Calculated properties

Crystal; System; Method; Remark; Result
clean Cu(111) single-crystal surface; ordered monolayer of the sulfonic acid C4H10O3S (R-SO3H → RSO3* + ½ H2, R = butyl); BEEF-vdW on rev-vdW-DF2 geometries; this kind of calculation missed its lab check; most favourable monolayer density in terms of energy per molecule (of 3.64, 4.55 and 5.21) 4.55 molecules/nm²
bare m-HfO2(-111) surface; ordered monolayer of the thiol C11H22S (R-SH → RS* + H*, R = undec-10-enyl, H* on a surface anion); BEEF-vdW on rev-vdW-DF2 geometries; "this kind of calculation missed its lab check; at one density or more, protons moved, so the layer isn't quite the equation's product"; surface coverage giving the lowest energy per molecule, out of 2.29 and 4.58 2.29 molecules/nm²
bare (0001)-oriented α-Al2O3 substrate; ordered monolayer of the sulfonic acid C10H5F17O3S (R-SO3H → RSO3* + H*, R = 1H,1H,2H,2H-perfluorodecyl, H* on a surface anion); optB88-vdW on rev-vdW-DF2 geometries; "this kind of calculation missed its lab check; at one density or more, a surface atom has sunk, which raises the work function, and another form may be as low"; most favourable monolayer density in terms of energy per molecule (of 2.04, 2.56 and 3.41) 2.04 molecules/nm²